Calculated properties

amorphous oxide of Ga and Zn in the atomic ratio 1:1, 36 Ga atoms, no defects, quench #5 by HSE06 on r2SCAN geometries (remark: such values missed their lab check; a learned potential made the glass) -> absolute gallium-71 quadrupolar coupling C_Q averaged over all gallium atoms 16.6 MHz, mean absolute ⁷¹Ga quadrupolar coupling constant C_Q over the 32 sites coordinated by 4 O atoms 16.7 MHz, mean absolute ⁷¹Ga quadrupolar coupling constant C_Q over the 4 sites coordinated by 5 O atoms 16.0 MHz